Computed values

When the PtAl(111) [P2_13]/Rb2PbCl6(111) [Fm-3m] interface is calculated with r2SCAN+rVV10 with HSE06 band edges (remark: this method failed a lab check: a barrier's change between two metals on one substrate), the electron barrier is -0.384 eV and the hole barrier is 2.66 eV.